Calculated properties

ordered SnS0.75Te0.25 (space group Amm2), +0.8% biaxial strain in the (100) plane | PBEsol | energy relative to the unstrained cell 0.750 meV/atom | mean in-plane stress, positive in tension 0.650 GPa
MgMnCu4Zn2 (space group P4/mmm), +3% biaxial strain in the (100) plane, other dimensions held | PET-OMat-S (machine-learned potential) | energy relative to the unstrained cell 16.26 meV/atom | mean in-plane stress, positive in tension 5.940 GPa